First-principles data

Formula & Space group & System & Method & Remark & Result \\
\hline
amorphous oxide of In and Ga in the atomic ratio 1:2 & - & Ga atom (bonded to 4 O; 3.09 Å from the defect) at an O vacancy holding one H (charge -1; as H on metal; the missing O was bonded to 3 Ga; nearest metals Ga at 1.9 Å, Ga at 2.1 Å, Ga at 2.4 Å, Ga at 2.7 Å and Ga at 3.4 Å) & r²SCAN & such values missed their lab check; a learned potential made the glass; it may ionize in a larger cell; metals trap two of the electrons, and in HSE06 such forms are almost never as stable as charge +1 & quadrupole coupling C_Q of ⁷¹Ga 21.3 MHz; field-gradient asymmetry η 0.61 \\
CoCl on Al/Co-terminated CoAl(110) with 6.6 preadsorbed Cl atoms/nm² & - & periodic surface cell of 0.91 square nanometres & rev-vdW-DF2 & this method missed its lab check on clean surfaces; the program warned about an electronic state & change in adsorption energy from the clean surface (positive if weaker) 0.89 eV \\
zinc-blende SiGe & - & substitutional B on the Ge site adjacent to substitutional Sb on the Si site, an ordered alloy, charge 0, atom: Ge with 3 Si at 2.39 to 2.40 Å and 1 Sb at 2.64 Å, 2.6 Å from the defect & PBEsol ΔSCF on r²SCAN geometries & such values missed their lab check; one k-point can split like atoms by about 0.3 eV & core-level Ge 2p binding-energy shift (relative to the perfect crystal) 0.20 eV \\
amorphous oxide of Ga and Zn in the atomic ratio 2:1 & - & O atom (bonded to 2 Ga and 2 Zn; 3.73 Å from the defect) at interstitial H (charge -1; as H on metal; nearest metals Ga at 1.6 Å, Ga at 3.3 Å, Ga at 3.4 Å, Ga at 3.5 Å and Ga at 3.5 Å) & r²SCAN & such values missed their lab check; a learned potential made the glass; usually not the lowest form at this charge; the sign means little, as η is near 1 & quadrupole coupling C_Q of ¹⁷O -3.89 MHz; field-gradient asymmetry η 0.90 \\
low-density a-InGaZnO4 model with ρ = 5.53 g·cm⁻³ & - & hydroxyl's O at interstitial H (charge +1) & r²SCAN with a full core hole & such values missed their lab check; a learned potential made the glass; some sites aren't minima in HSE06; some sites include a lasting rearrangement of the glass & shift of the onset of the O K-edge absorption (relative to the same atom without the defect, mean over the 7 sites where it's bonded to 1 Ga and 2 Zn) 1.88 eV; shift of the onset of the O K-edge absorption (relative to the same atom without the defect, mean over the 6 sites where it's bonded to 2 In) 1.73 eV; shift of the onset of the O K-edge absorption (relative to the same atom without the defect, mean over the 5 sites where it's bonded to 2 In and 1 Zn) 1.87 eV; shift of the onset of the O K-edge absorption (relative to the same atom without the defect, mean over the 3 sites where it's bonded to 3 In) 1.83 eV; shift of the onset of the O K-edge absorption (relative to the same atom without the defect, mean over the 4 sites where it's bonded to 1 In and 1 Ga) 1.70 eV; shift of the onset of the O K-edge absorption (relative to the same atom without the defect, mean over the 3 sites where it's bonded to 1 In, 1 Ga and 1 Zn) 1.88 eV \\
cubic Sc2O3 & Ia-3 & F on O's site next to N on O's site, in its lowest form at each charge & HSE & the supercell may bias an open shell's anisotropy; not checked against measurements & lowest principal value of the elastic dipole (positive if it expands the crystal) (charge -1, Fermi level at the valence band top) 5.8 eV; middle principal value of the elastic dipole (positive if it expands the crystal) (charge -1, Fermi level at the valence band top) 7.8 eV; highest principal value of the elastic dipole (positive if it expands the crystal) (charge -1, Fermi level at the valence band top) 9.7 eV \\
Ge-I & - & Sb substitutional adjacent to a Ge vacancy, at the measured lattice, charge -3, atom: Ge with 3 Ge at 2.45 to 2.46 Å and 1 Sb at 2.66 Å, 2.7 Å from the defect & PBEsol ΔSCF on r²SCAN geometries & such values missed their lab check; one k-point can split like atoms by about 0.3 eV; less sure, as charge may have moved towards the hole & core-level Ge 2p binding-energy shift (relative to the perfect crystal) -0.56 eV \\
outward diffusion of B at the Ru(10-11) surface & - & 1.5 B atoms/nm², from its most stable site up to 2.15 Å deep to that on the surface & BEEF-vdW on rescaled rev-vdW-DF2 geometries & not checked against measurements; a host atom moved far off its site & overall barrier (without zero-point energy) 0.49 eV \\